DFT results

magnesium orthotellurate in #148
functional: HSE06 hybrid DFT
E_f: -2.18 eV/atom

PdInSn in #62
functional: r2SCAN meta-GGA
net magnetic moment μ: 0.00 Bohr magnetons per atom

calcium magnesium tungstate in #148
functional: HSE06 hybrid DFT
computed bandgap energy: 4.88 eV

SrIrAs in #198
functional: phonons alone in PBEsol, at 300 K
electron mean free path at 300 K: 9.0 nm

BeNH in P6/m
functional: r²SCAN+rVV10
net magnetic moment μ: 0.00 Bohr magnetons per atom

Cs₂VOF₅ in #107, gap: HSE06, wavelength: 247, thickness: 500
functional: r²SCAN with independent particles and HSE06's gap
high-frequency dielectric constant ε∞ in the independent-particle approximation: 2.53

ZrZnGa in #129
functional: DFT (PBEsol)
ρph(300 K) along the most conductive axis: 15.09 μΩ·cm
ρ_max/ρ_min over crystal directions: 1.40
phonon-limited electrical resistivity at 77 K from the Ziman formula: 2.53 μΩ·cm
phonon-limited temperature coefficient of resistivity α (300 K): 0.36 % per K
electron momentum relaxation time at 300 K (Drude model): 14.4 fs
ħω_p (PBEsol): 4.52 eV

PdTlPb in #216
functional: DFT (PBEsol)
E_f: -0.14 eV/atom